DFT results

| Crystal | Symmetry | System | Functional | Remark | Formation energy E_f [eV] |
|---|---|---|---|---|---|
| monoclinic BaIn₄Sb₂ | C2/m | neutral Sb self-interstitial (Sbᵢ), 28-atom supercell, elemental reference states | LDA | doubtful: it includes the strain energy of another functional's geometry | 0.5 |
| rhombohedral Y₈Si₃PTe₄ | R3̄m | neutral Te on the Si site (TeSi), 32-atom supercell, elemental reference states | HSE06 | doubtful: it includes the strain energy of another functional's geometry | -1.3 |
| orthorhombic CsNa₂H₃ | Immm | neutral Cs vacancy defect (VCs), 30-atom supercell, elemental reference states | PBEsol+D3(BJ) | doubtful: it includes the strain energy of another functional's geometry | 3.3 |
| cubic Ba₂FeTaO₆ | Fm3̄m | neutral Ta vacancy defect (VTa), 40-atom supercell, elemental reference states | r²SCAN+rVV10 | not the ground state | 12.7 |
| tetragonal Ta₂NbIr | P4₂/mmc | neutral Ta vacancy defect (VTa), 32-atom supercell, elemental reference states | r²SCAN+SOC | doubtful: it includes the strain energy of another functional's geometry | 3.5 |
| monoclinic Mg₂Cd₃Te₅ | Cm | neutral Te vacancy defect (VTe) (site 2 of 5), 30-atom supercell, elemental reference states | vdW-DF3-opt2 | doubtful: it includes the strain energy of another functional's geometry | 3.0 |
| HfPt4Se10 | P-3m1 | neutral H interstitial, 45-atom cell, from the pure elements | PET-MAD-S 1.6 (machine-learned potential) | doubtful: it includes the strain energy of another functional's geometry | 1.0 |
| tetragonal SrMg₄Pd₂ | P4₂/mnm | neutral Mg vacancy defect (VMg), 28-atom supercell, elemental reference states | SG4 | doubtful: it includes the strain energy of another functional's geometry | 1.6 |
| hexagonal CaZnGe | P6̄m2 | neutral Zn vacancy defect (VZn) (site 1 of 2), 36-atom supercell, elemental reference states | HSE06 | doubtful: it includes the strain energy of another functional's geometry | 1.3 |
| Hf2ZrNbN4 | P4/mmm | neutral N vacancy (next to 2 Hf, 2 Nb and 2 Zr), 32-atom cell, from the pure elements | PBEsol | doubtful | 2.6 |
| CuI3 | P-1 | neutral I vacancy (site 2 of 3), 32-atom cell, Cu-rich | r²SCAN+D3(BJ)-ATM | doubtful: it includes the strain energy of another functional's geometry | 0.4 |
| tetragonal Sr₅Cu₂O₈ | I4/mmm | neutral O vacancy defect (VO), 45-atom supercell, elemental reference states | HSE06 | doubtful: it includes the strain energy of another functional's geometry | 1.7 |